free-standing (110) film of 5 cation layers cut from zinc blende (F-43m) AlN, indexing cell: 4.4 × 4.4 × 4.4 Å, adsorbates: none
functional: r2SCAN+rVV10
remark: not checked against measurements
average surface M–N_3c bond length: 1.81 Å
avg. Bader charge of surface N (CN = 3): -2.34 e

free-standing (100) film of 2 cation layers cut from body-centred tetragonal (P42/mnm) GaN, indexing cell: 5.5 × 5.5 × 3.2 Å, adsorbates: none
functional: r2SCAN+rVV10
remark: not checked against measurements
average surface M–N_3c bond length: 1.84 Å
avg. Bader charge of surface N (CN = 3): -1.60 e
average surface M–N_4c bond length: 1.95 Å
avg. Bader charge of surface N (CN = 4): -1.62 e